Computed values

Stillinger-Weber (force field) predicts that Zn2SeTe (P2) (remark: doubtful: it relaxed to a cell whose proportions differ from the given one's by over 8%) has a volume per atom of 24.3 Å^3/atom. PBE gives Ge3Sn (Cm) a ρ of 5.206 g/cm3, a mean nearest-neighbour distance of 2.551 Å, an a-axis length of 15.65 Å, a unit-cell edge length b of 4.232 Å, a c of 7.316 Å and a β (conventional cell) of 117.6 °.